Computed values

| crystal | symmetry | method | average atomic basin volume of scandium from Bader analysis [Å³] | average atomic basin volume of copper from Bader analysis [Å³] | average atomic basin volume of gallium from Bader analysis [Å³] |
|---|---|---|---|---|---|
| orthorhombic Sc₃Cu₂Ga₃ | Cmcm, No. 63 | r2SCAN | 12.0 | 18.4 | 21.8 |